monoclinic bismuth titanate
functional: r2SCAN+U
crystallographic density D_x: 7.93 g/cm³
decomposition energy ΔE_d (compound minus competing phases): -15 meV atom⁻¹
lab value: Bi4Ti3O12 (orthorhombic, Aea2): density = 7.85 g/cm³